DFT results

hybrid DFT (HSE06) predicts that Zn_Si in 3C-silicon carbide (3C polytype, charge +1, spin 3/2, about Td symmetry, nucleus: Si with 4 C at 1.88 to 1.89 Å, 4.64 Å from the atom with the most spin, mean of 12 alike) (remark: the isotropic part lacks core polarization) has a Fermi-contact hyperfine coupling a for silicon-29 of 0.40 MHz and a ²⁹Si dipolar hyperfine coupling T (A∥ = a_iso + 2T) of -0.39 MHz.
r2SCAN on HSE06 geometries gives Si on Ga's site next to a vacancy of Ga in zinc-blende GaAs (F-43m) (charge -1, spin 1/2, about C1 symmetry, nucleus: Si with 4 As at 2.35 to 2.41 Å, part of the defect, 4.67 Å from the atom with the most spin) (remark: the isotropic part lacks core polarization) a Fermi-contact hyperfine coupling a for silicon-29 of 2.32 MHz and a ²⁹Si dipolar hyperfine coupling T (A∥ = a_iso + 2T) of 0.13 MHz.
PBEsol on HSE06 geometries predicts that the (Au_Si–Ge_Si) defect complex in diamond cubic silicon (charge +1, spin 1, about Cs symmetry, nucleus: Si with 4 Si at 2.35 to 2.36 Å, 5.87 Å from the atom with the most spin) (remark: the ground state is unsure; the isotropic part lacks core polarization) has a Fermi-contact hyperfine coupling a for silicon-29 of -6.82 MHz and a ²⁹Si dipolar hyperfine coupling T (A∥ = a_iso + 2T) of -1.85 MHz.
hybrid DFT (HSE06) gives vanadium at an interstitial site in zinc-blende SiGe (F4̄3m, no. 216) (an ordered alloy, charge 0, spin 1/2, about C3v symmetry, nucleus: Si with 4 Ge at 2.40 Å, 9.93 Å from the atom with the most spin, mean of 3 alike) (remark: the ground state is unsure; the isotropic part lacks core polarization) a Fermi-contact hyperfine coupling a for silicon-29 of 6.80 MHz and a ²⁹Si dipolar hyperfine coupling T (A∥ = a_iso + 2T) of -0.17 MHz.
DD-PBE0 on HSE06 geometries predicts that Ir_Si in beta-silicon nitride (P6₃/m, no. 176) (charge -2, spin 1/2, about C1 symmetry, nucleus: Si with 4 N at 1.63 to 1.75 Å, 3.16 Å from the atom with the most spin) (remark: the ground state is unsure; the isotropic part lacks core polarization) has a Fermi-contact hyperfine coupling a for silicon-29 of -7.43 MHz and a ²⁹Si dipolar hyperfine coupling T (A∥ = a_iso + 2T) of -1.05 MHz.
PBEsol on HSE06 geometries predicts that the (Ga_Si–Mg_Si) defect complex in α-quartz silica (charge 0, spin 1/2, about C1 symmetry, nucleus: Si with 4 O at 1.56 to 1.66 Å, 4.26 Å from the atom with the most spin) (remark: the isotropic part lacks core polarization) has a Fermi-contact hyperfine coupling a for silicon-29 of -1.31 MHz and a ²⁹Si dipolar hyperfine coupling T (A∥ = a_iso + 2T) of -0.31 MHz.
hybrid DFT (HSE06) predicts that vanadium (V, which isn't a vacancy) on Si's site in Si2N2O (Cmc21) (charge -2, spin 3/2, about C1 symmetry, nucleus: Si with 1 O at 1.64 Å and 3 N at 1.65 to 1.76 Å, 3.28 Å from the atom with the most spin) (remark: the isotropic part lacks core polarization) has a Fermi-contact hyperfine coupling a for silicon-29 of -14.7 MHz and a ²⁹Si dipolar hyperfine coupling T (A∥ = a_iso + 2T) of -0.69 MHz.
hybrid DFT (HSE06) gives Si on Al's site next to Si on Al's site in α-Al2O3 (R-3c) (charge +1, spin 1/2, about C1 symmetry, nucleus: Si with 3 O at 1.70 to 1.73 Å, part of the defect and with the most spin) (remark: this charge is never the stable one; the isotropic part lacks core polarization) a Fermi-contact hyperfine coupling a for silicon-29 of -2387 MHz and a ²⁹Si dipolar hyperfine coupling T (A∥ = a_iso + 2T) of -49.2 MHz.